First-principles data

With DD-RSH-CAM, we obtain for a Na atom occupying an Al lattice site in 2H-AlN a nearest-neighbour Na–N distance, charge state 0 of 2.15 Å and a distance of the Na atom from the lattice site, charge 0 of 0.07 Å.